We ran r2SCAN with HSE06 band edges on a missing lanthanum atom (VLa) in LaPS [Pnma, No. 62] (Wyckoff site 4c, atomic coordinates 0.48, 0.25, 0.85) (remark: further charges may be stable) and found that its transition level above valence band (-1/-2) is 0.72 eV and its transition level below conduction band (-1/-2) is 0.01 eV.
We ran r2SCAN with HSE06 band edges on S vacancy in PrHo3S6 [P21/m] (site 2e at 0.48 0.25 0.11) (remark: further charges may be stable; 4f levels left out) and found that its transition level above valence band (+2/+1) is 1.63 eV, its transition level below conduction band (+2/+1) is 0.16 eV, its transition level above valence band (+1/0) is 1.75 eV and its transition level below conduction band (+1/0) is 0.04 eV.
When N on S's site in Mg2Zn3SeS4 [I-4m2] (site 4f at 0 0.5 0.64) is calculated with r2SCAN with HSE06 band edges, the transition level above valence band (0/-1) is 0.84 eV and the transition level below conduction band (0/-1) is 2.69 eV.
We ran hybrid DFT (HSE06) on N vacancy in La(CN2)F [Cmcm] and found that its transition level above valence band (+1/0) is 3.54 eV and its transition level below conduction band (+1/0) is 0.41 eV.
We ran DD-RSH-CAM on a fluorine-on-selenium substitution (FSe) in Ag2CdSnSe3S [Cm, No. 8] (site multiplicity 4, Wyckoff letter b, coordinates 0.12, 0.24, 0.74) and found that its transition level above valence band (+1/0) is 1.10 eV and its transition level below conduction band (+1/0) is 0.01 eV.
When a barium-on-hafnium substitution complexed with a barium-on-hafnium substitution (BaHf–BaHf) in monoclinic hafnium oxide [P21/c, No. 14] is calculated with hybrid DFT (HSE06) (remark: a lower state of Ba_Hf–Ba_Hf(+1) may be missing), the transition level above valence band (+1/0) is 0.68 eV and the transition level below conduction band (+1/0) is 5.00 eV.
When a silicon-on-nitrogen substitution (SiN) in calcium thiocyanate [C2/c, No. 15] is calculated with hybrid DFT (HSE06), the transition level above valence band (+3/+2) is 0.77 eV, the transition level below conduction band (+3/+2) is 3.83 eV, the transition level above valence band (+2/+1) is 1.15 eV, the transition level below conduction band (+2/+1) is 3.45 eV, the transition level above valence band (+1/0) is 1.87 eV and the transition level below conduction band (+1/0) is 2.73 eV.
We ran hybrid DFT (HSE06) on O vacancy in MgSn2O5 [Cmcm] (site 8f at 0 0.05 0.12) (remark: further charges may be stable) and found that its transition level above valence band (+2/+1) is 2.56 eV, its transition level below conduction band (+2/+1) is 1.04 eV, its transition level above valence band (+1/0) is 2.65 eV and its transition level below conduction band (+1/0) is 0.95 eV.
When an antimony interstitial (Sb_i) in valentinite (antimony trioxide) is calculated with hybrid DFT (HSE06), the transition level above valence band (+3/+1) is 1.90 eV, the transition level below conduction band (+3/+1) is 1.29 eV, the transition level above valence band (+1/-1) is 2.26 eV and the transition level below conduction band (+1/-1) is 0.93 eV.
When a hydrogen interstitial defect (H_i) in beta-silicon nitride is calculated with PBE0, the transition level above valence band (+1/-1) is 3.71 eV.
We ran r2SCAN+rVV10 with HSE06 band edges on a hydrogen interstitial defect (H_i) in lanthanum sulfide [Pnma, No. 62] and found that its transition level above valence band (+1/-1) is 1.37 eV and its transition level below conduction band (+1/-1) is 0.35 eV.
We ran r2SCAN+rVV10 with HSE06 band edges on a lanthanum-on-mercury substitution (LaHg) in HgZn2Se3 [Cc, No. 9] and found that its transition level above valence band (+1/0) is 1.43 eV and its transition level below conduction band (+1/0) is 0.01 eV.